Relaxed structures from a DFT study of these cases:
- the reaction Zr(HCOO)3* + F* + HCOOH(g) → Zr(HCOO)4* + HF(g) at a top Zr atom (originally bonded to 6 F; already out on the surface, 6.4 Å from its lattice site) on fluorinated monoclinic ZrO2(-111), with 18.0 F per nm²
- the reaction Zr(HCOO)4* → Zr vacancy + Zr(HCOO)4(g) at a top Zr atom (originally bonded to 6 F; already out on the surface, 6.4 Å from its lattice site) on fluorinated monoclinic ZrO2(-111), with 18.0 F per nm²
- the reaction Zr* + 4 F* → Zr vacancy + ZrF4(g) at a top Zr atom (originally bonded to 6 F; already out on the surface, 6.4 Å from its lattice site) on fluorinated monoclinic ZrO2(-111), with 18.0 F per nm²
- the reaction Zr* + 4 F* + 4 HCOOH(g) → Zr vacancy + Zr(HCOO)4(g) + 4 HF(g) at a top Zr atom (originally bonded to 6 F; already out on the surface, 6.4 Å from its lattice site) on fluorinated monoclinic ZrO2(-111), with 18.0 F per nm²
- a top Zr atom (originally bonded to 6 F; already out on the surface, 6.4 Å from its lattice site) carrying 3 HCOO (the surface has 3 F fewer) on fluorinated monoclinic ZrO2(-111), with 18.0 F per nm²
- a top Zr atom (originally bonded to 6 F; already out on the surface, 6.4 Å from its lattice site) carrying 4 HCOO (the surface has 4 F fewer) on fluorinated monoclinic ZrO2(-111), with 18.0 F per nm²

They can include metastable forms and reference structures, such as a clean host or a free molecule. Learned potentials proposed many of the starting structures, and made any amorphous part.

A slab (C4F44H4O56Zr36), relaxed in r2SCAN+rVV10 with the first 48 atoms held:
144
Lattice="11.9703 0 0 -4.9808 11.1149 0 0 0 30" pbc="T T F"
F 9.416 1.998 6.005
F 3.769 5.708 6.004
F -1.879 9.416 6
F 6.556 1.361 6.582
F 0.907 5.067 6.582
F 7.224 8.771 6.582
F 2.499 2.951 6.812
F 8.819 6.657 6.812
F 3.168 10.36 6.813
F -0.054 2.424 6.918
F 6.268 6.127 6.92
F 0.618 9.832 6.919
F 1.662 0.015 7.116
F 7.983 3.722 7.116
F 2.332 7.427 7.116
F 10.669 0.321 7.457
F 5.018 4.027 7.457
F -0.633 7.733 7.457
Zr 9.733 2.516 7.792
Zr 4.082 6.221 7.793
Zr -1.568 9.925 7.79
O 4.276 0.652 7.855
O -1.375 4.358 7.854
O 4.945 8.062 7.856
Zr 6.382 0.217 8.083
Zr 0.73 3.923 8.081
Zr 7.05 7.628 8.082
Zr 3.832 2.529 8.253
Zr -1.818 6.235 8.253
Zr 4.502 9.94 8.254
F 8.421 0.907 8.529
F 2.77 4.612 8.528
F -2.88 8.319 8.529
Zr 0.496 0.382 8.725
Zr 6.815 4.087 8.724
Zr 1.165 7.793 8.724
F 1.828 2.098 8.913
F 8.149 5.802 8.914
F 2.499 9.507 8.915
O 5.924 2.207 8.965
O 0.273 5.912 8.964
O 6.593 9.617 8.966
O -0.662 2.122 9.224
O 5.658 5.827 9.225
O 0.008 9.533 9.225
O 8.57 3.279 9.473
O 2.92 6.984 9.473
O -2.73 10.69 9.473
O 3.832 2.97 10.213
O -1.802 6.651 10.196
O 4.527 10.393 10.193
O 6.649 0.258 10.509
O 1.006 3.916 10.526
O 7.338 7.643 10.517
O 0.22 0.296 10.825
O 6.545 4.002 10.844
O 0.896 7.712 10.835
Zr 5.525 2.041 11.131
Zr -0.07 5.723 11.128
Zr 6.222 9.415 11.121
O 4.925 7.86 11.246
O 4.236 0.464 11.287
Zr -0.274 2.35 11.292
Zr 0.374 9.781 11.322
O -1.375 4.149 11.364
Zr 6.039 6.062 11.357
Zr 2.964 7.233 11.544
Zr -2.703 10.972 11.534
O 9.729 1.742 11.608
Zr 8.615 3.577 11.555
O 4.087 5.425 11.605
O -1.579 9.155 11.585
Zr 8.425 0.176 11.728
Zr 2.762 3.862 11.832
Zr -2.88 7.571 11.755
O 2.428 9.352 12.025
O 1.742 1.892 12.111
O 8.104 5.614 12.072
O 1.691 5.67 12.319
O 7.286 1.971 12.366
O -3.992 9.385 12.354
O -1.15 6.648 12.643
O 4.464 2.89 12.729
O 5.154 10.309 12.674
F -0.276 2.504 13.407
O 6.077 6.397 13.424
O 0.456 10.149 13.415
O 3.458 7.639 13.58
O 8.787 3.697 13.652
O -2.263 11.088 13.656
O 8.131 0.09 13.9
O -3.212 7.423 13.892
O 2.356 3.689 14.001
F 0.883 7.557 14.011
Zr 2.244 9.242 14.122
Zr 7.764 5.433 14.225
O 0.206 0.055 14.34
Zr 1.462 1.695 14.323
F -0.034 5.066 14.323
O 6.423 3.809 14.412
Zr 7.728 2.172 14.532
Zr -1.164 6.955 14.6
F 6.237 8.824 14.575
Zr -3.561 9.412 14.639
Zr 5.25 10.848 14.609
F 5.686 1.372 14.686
Zr 4.487 3.425 14.695
F 9.774 1.673 15.025
O 3.993 5.335 15.007
Zr 1.845 5.594 14.982
O -1.447 8.91 15.034
Zr -0.694 10.778 15.029
Zr 4.883 7.148 15.074
F 3.383 1.749 15.363
F 3.964 9.361 15.403
F -2.471 5.701 15.518
F 6.681 6.133 15.828
F 1.132 9.731 15.775
F 2.65 7.306 15.857
F 0.684 2.296 15.956
F -2.752 10.851 15.99
F 0.156 6.617 16.148
O 8.211 3.59 16.235
F 8.046 8.572 16.328
F 7.603 1.009 16.387
F 1.899 4.624 16.599
O 5.753 10.694 16.701
O 5.034 3.23 16.766
F 5.027 7.622 16.945
O 4.621 0.083 17.127
C 9.032 3.552 17.182
H 9.75 4.371 17.287
C 5.33 10.315 17.809
O 9.081 2.635 18.049
C 5.389 3.299 17.954
C 0.153 10.492 18.02
H -0.321 9.541 18.297
O 4.267 10.755 18.343
H 5.906 9.573 18.369
Zr 7.752 1.074 18.524
O 6.279 2.577 18.482
H 4.897 4.034 18.605
O 1.197 10.806 18.654
F 8.013 1.251 20.394
